Computed values

Within HSE06, an O vacancy with added F near the Al2O3/GaN(0001) interface (1.1 Å into the amorphous Al2O3 from interface 1, the Ga face, (0001), of GaN against Al2O3) (remark: one site in one model; includes a wider rearrangement of the stack; not checked against measurements) is found to have a F dissociation energy to an interstitial site 5.2 Å into a-Al2O3, EF at the GaN CBM (positive if bound) of 0.22 eV.